DFT results

Ti$_{2}$Pt$_{3}$Zn(100) slab (No. 12), t$_{film}$ = 8.2 Å; LDA; near-Fermi-level density of states (DOS, window half-width ≈ 0.2 eV): 0.837 states/eV per atom; spin polarization near E$_{F}$: 1.70 %; highest spin magnetic moment among all atomic sites: 0.068 μ_B
CaAuAs(11$\bar{2}$0) slab (No. 187), t$_{film}$ = 15.2 Å; PBEsol; near-Fermi-level density of states (DOS, window half-width ≈ 0.2 eV): 0.290 states/eV per atom
SrAu3 (R-3m); TM; near-Fermi-level density of states (DOS, window half-width ≈ 0.2 eV): 0.328 states/eV per atom; average Fermi velocity: 8.127 10⁵ m/s
Sc5GaTe4 (I4/m), (100) surface, 9.1 Å film; r²SCAN+SOC; near-Fermi-level density of states (DOS, window half-width ≈ 0.2 eV): 0.669 states/eV per atom
Ti$_{3}$Al (No. 59); HSE06; near-Fermi-level density of states (DOS, window half-width ≈ 0.2 eV): 0.465 states/eV per atom
Y$_{5}$RuCu$_{4}$(110) slab (No. 123), t$_{film}$ = 7.2 Å; r²SCAN; near-Fermi-level density of states (DOS, window half-width ≈ 0.2 eV): 0.770 states/eV per atom
TiTa8 (I4/mmm), (110) surface, 13.9 Å film; PBEsol; near-Fermi-level density of states (DOS, window half-width ≈ 0.2 eV): 1.341 states/eV per atom
LaAgGa2Al (I-4m2); PBEsol; near-Fermi-level density of states (DOS, window half-width ≈ 0.2 eV): 0.255 states/eV per atom
Ti$_{6}$Bi$_{2}$P(10$\bar{1}$0) slab (No. 189), t$_{film}$ = 18.8 Å; PBEsol; near-Fermi-level density of states (DOS, window half-width ≈ 0.2 eV): 0.906 states/eV per atom
TiIr5 (Cmmm), (010) surface, 11.6 Å film; r²SCAN; near-Fermi-level density of states (DOS, window half-width ≈ 0.2 eV): 0.947 states/eV per atom
Au$_{8}$Sn (No. 139); PBEsol; near-Fermi-level density of states (DOS, window half-width ≈ 0.2 eV): 0.316 states/eV per atom
ZrIn$_{3}$(100) slab (No. 139), t$_{film}$ = 10.6 Å; r²SCAN; near-Fermi-level density of states (DOS, window half-width ≈ 0.2 eV): 0.681 states/eV per atom
Co$_{3}$Si$_{2}$ (No. 164); HISS; near-Fermi-level density of states (DOS, window half-width ≈ 0.2 eV): 0.213 states/eV per atom
ZrAg$_{2}$In(110) slab (No. 99), t$_{film}$ = 4.5 Å; HSE06; near-Fermi-level density of states (DOS, window half-width ≈ 0.2 eV): 0.532 states/eV per atom
La2AlSi (Pmc21), (010) surface, 18.2 Å film; r²SCAN+rVV10+SOC; near-Fermi-level density of states (DOS, window half-width ≈ 0.2 eV): 0.989 states/eV per atom
MoCo$_{5}$(10$\bar{1}$0) slab (No. 189), t$_{film}$ = 7.5 Å; vdW-DF2; near-Fermi-level density of states (DOS, window half-width ≈ 0.2 eV): 1.455 states/eV per atom; spin polarization near E$_{F}$: -46.73 %; highest spin magnetic moment among all atomic sites: 1.367 μ_B
Ni2AuCuSn4 (P-3m1), (10-10) surface, 3.5 Å film; r²SCAN+rVV10; near-Fermi-level density of states (DOS, window half-width ≈ 0.2 eV): 0.605 states/eV per atom
Pd$_{4}$AuCu (No. 123); HSEsol; near-Fermi-level density of states (DOS, window half-width ≈ 0.2 eV): 0.589 states/eV per atom
VPd$_{2}$Cu (No. 123); HSE06; near-Fermi-level density of states (DOS, window half-width ≈ 0.2 eV): 0.624 states/eV per atom
HfPdAs (No. 189); MS-B86bl; near-Fermi-level density of states (DOS, window half-width ≈ 0.2 eV): 0.564 states/eV per atom
Ti4In2C (I41/amd), (001) surface, 12.7 Å film; LDA; near-Fermi-level density of states (DOS, window half-width ≈ 0.2 eV): 1.034 states/eV per atom
VCu$_{2}$ (No. 139); MS-PBEl; near-Fermi-level density of states (DOS, window half-width ≈ 0.2 eV): 0.814 states/eV per atom; average Fermi velocity: 4.133 10⁵ m/s
SnSiTe$_{3}$ (No. 162), free-standing 2D crystal, 1 monolayer; rVV10; near-Fermi-level density of states (DOS, window half-width ≈ 0.2 eV): 0.475 states/eV per atom
AuAg$_{4}$(110) slab (No. 87), t$_{film}$ = 4.5 Å; rMGGAC; near-Fermi-level density of states (DOS, window half-width ≈ 0.2 eV): 0.244 states/eV per atom